Simulation summary

[PBEsol] marcasite FeS2, 5 GPa: longest distance from Fe to its first shell of neighbours = 2.194 Å, change in volume = -2.668 %